Simulation summary

Q: What does HSE06 ΔSCF on r2SCAN+rVV10 geometries give for a surface Al atom (bonded to 2 O and F, and to C of the adsorbate; 0.9 Å below the adsorbate-free surface's top heavy atom) beside reacted AlMe3 (split into C2H6Al (on F) and CH3 (on Al)) on amorphous Al2O3 bearing 7.2 fluorine atoms per square nanometer (coverage 0.90 per nm²) (remark: its lab check passed, but had no case like this; one small patch, and a learned potential made the glass; the surface is metastable, as it has a lower form; other products may be lower)?
A: The core-level Al 2p3/2 binding-energy shift (relative to the substrate's own line) is -0.49 eV.